Simulation summary

[r2SCAN+rVV10] single W adatom on Ta(110) with Ru in a quarter of its top layer (remark: the added element's arrangement is assumed): nearest Ta neighbor distance in the transition-state geometry of the most favorable hop = 2.40 angstrom, vertical distance above the clean surface's outermost atom at the saddle of the minimum-barrier hop = 1.85 angstrom, net atomic charge from Bader analysis at the saddle of the easiest hop = -0.46 e, abs(m_s) of the adatom from Hirshfeld partitioning, saddle point of the lowest-barrier hop = 0.91 Bohr magnetons